DFT results

- Na2TiTeO6 (space group R3): QSGW calculated energy band gap 6.37 eV
- rhombohedral GaO$_{2}$V (space group R$\bar{3}$m, No. 166): DFT-PBEsol formation energy per atom -1.80 eV per atom